Simulation summary

Within DFT-r2SCAN, Cu2GaBO4 (space group I-4, tetragonal) is found to have an E_f of -1.5 eV per atom.
Ga2Al2PSb3 (space group R3m, rhombohedral) was studied in PET-OMat-S (machine-learned potential), where its E_f equals -0.2 eV per atom.
Al3GaS2Se4 (space group Cm, monoclinic) was studied in MACE-MPA-0 (machine-learned potential), where its E_f equals -0.8 eV per atom.
Cs5AuSOSe (space group P4mm) was studied in SevenNet-0 (machine-learned potential), where its E_f equals -0.9 eV per atom.
Within PET-MAD-S 1.6 (machine-learned potential), Sc2SSe2 (space group C2/m, monoclinic) is found to have an E_f of -2.1 eV per atom.
NbWMoC3 (space group Cm, monoclinic) was studied in DFT-HSE06 (remark: doubtful: it includes the strain energy of another functional's geometry), where its E_f equals -0.2 eV per atom.
Within DFT-r2SCAN, CdBe4S2Se3 (space group Imm2, orthorhombic) is found to have an E_f of -0.9 eV per atom.
K2NiF4-type Rb2MgF4 (space group I4/mmm) was studied in PET-MAD-S 1.6 (machine-learned potential), where its E_f equals -3.4 eV per atom.
AuNi2Zn (space group I-4m2, tetragonal) was studied in MACE-MPA-0 (machine-learned potential), where its E_f equals -0.1 eV per atom.
gallium niobate (space group C2/m, monoclinic) was studied in DFT-r2SCAN, where its E_f equals -2.6 eV per atom.
Within DFT-PBEsol, SrMg2Ag3 (space group P6/mmm, hexagonal) is found to have an E_f of -0.2 eV per atom.
Within DFT-HSE06, Pt7Cu (space group Fm-3m, cubic) (remark: doubtful: it includes the strain energy of another functional's geometry) is found to have an E_f of -0.1 eV per atom.
Experiment gives BaO2 (I4/mmm) a formation enthalpy of -634 kJ/mol (298 K). Within mBEEF, barium peroxide (space group Immm, orthorhombic) is found to have an E_f of -2.2 eV per atom.
Within r²SCAN+rVV10, NiGaAl (space group F-43m, cubic) is found to have an E_f of -0.4 eV per atom.
InAlBAs3 (space group Cm, monoclinic) was studied in r²SCAN+D3(BJ)-ATM (remark: doubtful: it includes the strain energy of another functional's geometry), where its E_f equals -0.2 eV per atom.
Within optB88-vdW, GaAl3Sb3As (space group Pmm2, orthorhombic) is found to have an E_f of -0.3 eV per atom.